DFT results

Compound & Case & Theory & Remark & Quadrupole coupling C_Q of ¹⁷O [MHz] & Field-gradient asymmetry η \\
\hline
a-InGaZnO$_{4}$ obtained at a quenching rate of 3 K ps⁻¹ & O atom (bonded to 1 In and 2 Ga; to 2 In and 2 Ga without the defect; 3.24 Å from the defect) at an O vacancy holding one H (charge +1; as H on metal; the missing O was bonded to 3 Ga; nearest metals Ga at 1.6 Å, Ga at 2.1 Å, Ga at 2.7 Å, Ga at 2.8 Å and In at 3.3 Å) & DFT-r2SCAN & such values missed their lab check; a learned potential made the glass; includes a lasting rearrangement of the glass & 3.44 & 0.35 \\